DFT results

formula & space group & method & result \\
\hline
Tc$_{5}$Si$_{3}$(110) & I4/mcm & r2SCAN meta-GGA & workfunction 4.86 eV \\
KSCN (potassium sulfocyanate) & Pbcm & evGW0 from r2SCAN & minimum direct band gap (evGW0) 7.55 eV \\